Calculated properties

r2SCAN gives Co-site Ru (RuCo) (site 1 of 3) in Co3NiAl3 in No. 160 (8.33% Ru) a near-Fermi-level density of states (DOS, window half-width ≈ 0.4 eV) of 0.739 states/eV per atom, a spin polarisation near the Fermi level of -52.38 % and a highest spin magnetic moment among all atomic sites of 1.765 Bohr magnetons.
SevenNet-0 (machine-learned potential) predicts that a neutral Nb-on-Ti antisite in Ti2NbGe2 in P4/mbm (40-atom cell, from the pure elements) has an E_f of 0.36 eV.